First-principles data

With transition-state theory on r2SCAN+rVV10 (no better than guessing on published processes), we obtain for the initial uptake of tetrakis(ethylmethylamido)hafnium after the inhibitor acetylacetone (enol) (100 Pa; a full layer wherever it stays) on bare W(110) versus amorphous Si3N4 with 4.3 NH2 and 4.3 NH per nm² (precursor at 10 Pa) (remark: this method missed its lab check on sticking probabilities; first steps on ideal surfaces, not a film's selectivity; one patch of a glass that a learned potential made; the slab has a lower form; this approach missed its lab check on selectivity) a log10 of the uptake rate on W(110) over that on Si3N4 (150 °C) of -23.4, a log10 of the uptake rate on W(110) over that on Si3N4 (250 °C) of -19.6 and a log10 of the uptake rate on W(110) over that on Si3N4 (350 °C) of -16.8.